First-principles data

According to GLLB-SC, ordered Zr0.5Ti0.5O2 (P2_1/m) (at 6 GPa) (remark: doubtful: the cell's symmetry or starting geometry may have kept it from a lower structure) has an electron band mass of 1.50 m0.